{"formula": "Ti2SbTe2", "sg": "R-3m", "case": "sheet, 1 layer", "xc": "HSEsol", "work function φ [eV]": 4.76}
{"formula": "Mg2ScSn3", "case": "(100) film, thickness ≈ 9 Å, indexed as {110} in the underlying tetragonal cell, In substituted for the outermost Mg", "xc": "hybrid DFT (HSE06)", "work function φ [eV]": 4.00}
{"formula": "WIr", "case": "(110) film, about 8 Å thick ({100} on the underlying cubic axes), with Ni for the outermost Ir", "xc": "DFT (LDA)", "work function φ [eV]": 4.55}
{"formula": "Pt3Sr2Zn6", "case": "(10-10) film, thickness ≈ 13 Å, indices referred to the ordered cell", "xc": "DFT (PBEsol)", "work function φ [eV]": 3.38}
{"formula": "AgMgSc4", "case": "(101) film, approximately 13 Å thick", "xc": "EV93", "work function φ [eV]": 2.83}
{"formula": "tetragonal Au2Gd2Sn(100) surface", "sg": "P4/mbm, #127", "case": "3.9 Å slab", "xc": "LDA+U", "work function φ [eV]": 3.98}
{"formula": "hexagonal InScZn(11-20) surface", "sg": "P6_3mc, #186", "case": "8.9 Å slab", "xc": "DFT (r2SCAN)", "work function φ [eV]": 4.42}
{"formula": "YNb2B6", "sg": "P6/mmm", "case": "(10-10) surface, 4.7 Å film", "xc": "r2SCAN+SOC", "work function φ [eV]": 4.85}
{"formula": "trigonal Au3Rh2Zn4(10-10) surface", "sg": "P-3m1, #164", "case": "7.4 Å slab", "xc": "r2SCAN+D3(BJ)+SOC", "work function φ [eV]": 4.58}
{"formula": "tetragonal Al2AuCaPt(100) surface", "sg": "P4/nmm, #129", "case": "6.4 Å slab", "xc": "HISS+SOC", "work function φ [eV]": 3.97}
{"formula": "tetragonal ordered Mg0.2Zn0.8Rh(110) surface", "sg": "P4/mmm, #123", "case": "6.4 Å slab", "xc": "BLYP", "work function φ [eV]": 4.12}
{"formula": "Pt4S2Se3Te3", "case": "Br_Te (site 1 of 3) in a sheet, sublattice concentration 1/6", "xc": "rev-vdW-DF2", "remark": "doubtful", "work function φ [eV]": 4.18}
{"formula": "GeMnY", "case": "(001) film, thickness ≈ 14 Å, indices referred to the ordered cell", "xc": "HISS", "remark": "doubtful", "work function φ [eV]": 2.81}
{"formula": "monoclinic NiSe6V2", "sg": "C2/m, #12", "case": "sheet, 2-layer", "xc": "rVV10", "work function φ [eV]": 5.28}
{"formula": "La3Y2", "case": "(10-11) film, ~9 Å thick ({733} of the parent cubic lattice)", "xc": "DFT (PBEsol)", "work function φ [eV]": 3.12}
{"formula": "Rh7Pt2", "sg": "P-31m", "case": "(0001) surface, 13.2 Å film", "xc": "mBEEF", "work function φ [eV]": 5.18}
{"formula": "triclinic Mg2Pd8Pt3(010) surface", "sg": "P-1, #2", "case": "17.7 Å slab", "xc": "rev-vdW-DF2", "work function φ [eV]": 4.51}
{"formula": "AlNi4", "case": "(001) film, thickness ≈ 7 Å, Ga substituted for the outermost Al", "xc": "DFT (PBEsol)", "work function φ [eV]": 4.91}
{"formula": "monoclinic Ba2Bi2O2Te3(010) surface", "sg": "C2/m, #12", "case": "6.5 Å slab", "xc": "hybrid DFT (HSE06)", "remark": "doubtful", "work function φ [eV]": 4.14}
{"formula": "trigonal C4SiTaTi2(11-20) surface", "sg": "P3m1, #156", "case": "6.5 Å slab", "xc": "r2SCAN+D3(BJ)", "work function φ [eV]": 3.61}
{"formula": "tetragonal Ta5W4(110) surface", "sg": "I4/mmm, #139", "case": "20.5 Å slab", "xc": "DFT (PBEsol)", "work function φ [eV]": 4.87}
{"formula": "Zr2TiAl", "sg": "Fm-3m", "case": "(110) surface, 9.5 Å film", "xc": "DFT (PBEsol)", "work function φ [eV]": 3.69}
{"formula": "trigonal C2Hf2NZr(11-20) surface", "sg": "P3m1, #156", "case": "6.5 Å slab", "xc": "hybrid DFT (HSE06)", "work function φ [eV]": 3.03}
{"formula": "tetragonal Co4Pt5Zn(110) surface", "sg": "P4/mmm, #123", "case": "3.8 Å slab", "xc": "DFT (PBEsol)", "work function φ [eV]": 5.21}